Calculated properties

BaZrO3/Ba0.5Pb0.5SnO3 on a (001) Ba0.5Pb0.5SnO3 substrate | a dielectric-dependent hybrid with spin–orbit coupling | valence band offset ΔE_v (positive if lower in Ba0.5Pb0.5SnO3) -0.256 eV | calculated band gap E_g of BaZrO3 5.289 eV | calculated band gap E_g of Ba0.5Pb0.5SnO3 3.025 eV
Pt substituting for Ni at the NiSi(001)/Si(001) interface, areal density 1.12 × 10¹⁴ cm⁻² | DFT-HSE06 (remark: the contact is strongly strained; an idealized interface; the same calculation in r2SCAN failed its lab check) | segregation energy E_seg from the NiSi interior -0.28 eV
film of As2O5(100) (P2_12_12_1) on OsAl2(110) (I4/mmm) | r2SCAN+rVV10 | work of separation 2.65 J/m2 | shortest interatomic distance across the interface 1.76 angstrom | potential step due to the interface dipole 1.32 eV
Sb/InGaP2(110) Schottky junction | r2SCAN with HSE06 band edges (remark: this method failed a lab check: a barrier's change between two contacts on one III–V crystal; this method failed a lab check: a barrier's change between two nitrides or other such compounds on Si or Ge) | electron injection barrier 0.84 eV | hole injection barrier 0.89 eV
MgRh/In2AsP(001) Schottky junction | DFT-r2SCAN | interface energy -0.12 J/m2
film of ThNi2(0001) (P6/mmm) on HfO2(100) (Pca2_1) | r2SCAN+rVV10 | shortest interatomic distance across the interface 2.24 angstrom | potential step due to the interface dipole -0.88 eV
film of SiO2(001) (P4_12_12) on RuAl(110) (Pm-3m) | r2SCAN+rVV10 (remark: an idealized interface; this method failed its lab check) | inverse interfacial capacitance density at fixed ionic positions -0.3 m²/F | clamped-ion equivalent oxide thickness change ΔEOT -0.1 angstrom
ErAu/AlP(001) Schottky junction | r2SCAN with HSE06 band edges (remark: this method failed its lab check; 4f levels left out) | electron injection barrier 0.23 eV | hole injection barrier 2.03 eV
Sn(100) on WB(110) (α-MoB structure) | r2SCAN+rVV10 | work of separation 1.63 J/m2 | W_adh (upper limit 2 × metal surface energy) 1.19 J/m2 | wetting angle 0 ° | interface distance d_int 2.14 angstrom
In0.25Ga0.75P/GaAs0.375P0.625 on GaAs0.125P0.875(001) | HSE06 with spin–orbit coupling | conduction band offset ΔE_c (positive if lower in In0.25Ga0.75P) 0.045 eV | valence band offset ΔE_v (positive if lower in GaAs0.375P0.625) -0.173 eV | calculated band gap E_g of In0.25Ga0.75P 2.076 eV | calculated band gap E_g of GaAs0.375P0.625 1.947 eV
Pt(111)/B-type pentoxide-structured Nb2O5(111) | r2SCAN+rVV10 (remark: this method failed a lab check: a work of adhesion's change between two substrates) | work of separation 0.99 J/m2 | W_adh (upper limit 2 × metal surface energy) 0.99 J/m2 | wetting angle 122 °
GaN–amorphous B0.9Y0.1O1.5 interface | r2SCAN with hybrid band edges (remark: a learned potential made the glass; this method failed a lab check: barrier for electrons) | conduction band discontinuity (B0.9Y0.1O1.5 relative to GaN) 3.796 eV
film of Zn3P2(100) (P4_2/nmc) on Si3N4(10-10) (P6_3/m) | r2SCAN+rVV10 | work of separation 1.75 J/m2 | shortest interatomic distance across the interface 1.95 angstrom | potential step due to the interface dipole -1.04 eV
Ge substituting for Si at the NiSi(100)/Si(111) interface, areal density 1.3 × 10¹⁴ cm⁻² | DFT-r2SCAN (remark: an idealized interface; this method failed its lab check) | Φ_Bn 0.27 eV | p-type Schottky barrier height 0.50 eV
Nb5N6(0001) (P6_3/mcm)/K2Se(111) (Fm-3m) | r2SCAN+rVV10 with HSE06 band edges (remark: this method failed a lab check: a barrier's change between two metals on one substrate) | electron injection barrier -0.30 eV | hole injection barrier 3.26 eV
film of ZrTe3(001) (P2_1/m) on CaTiO3(010) (Pnma) | r2SCAN+rVV10 | shortest interatomic distance across the interface 3.37 angstrom